{"compound": "LaScP₂", "system": "(112̄0)-oriented film, roughly 12 angstroms thick, using the ordered phase's crystallographic axes", "method": "vdW-DF3-opt1", "workfunction [eV]": 3.82}
{"compound": "UWB₄", "space_group": "Cmmm", "method": "DFT-LDA", "electronic density of states near the Fermi level (within about 0.4 eV) [states/eV per atom]": 0.828, "largest on-site spin moment [μ_B]": 0.000}